Computed values

MnRu$_{2}$O$_{6}$ in P$\bar{3}$1m, No. 162 by r²SCAN+U -> average volume per atom 10.8 Å³ per atom